Calculated properties

the reaction Rh(acac)(cod)* → Rh(cyclo[CH2CH2CHCHCH2CHCHCH])(acac)* + H* on Rh(111) precovered with 4.5 C2H5 per nm² (1.57 nm² cell, acac: acetylacetonate, cod: 1,5-cyclooctadiene) was studied in rev-vdW-DF2, where its C-H distance in the transition state (breaking bond) equals 1.59 Å, its magnitude of the transition state's imaginary frequency (rigid slab) equals 854 cm-1, its net Bader charge on the adsorbate in the transition state equals -0.01 e and its zero-point correction to the forward barrier equals -0.21 eV.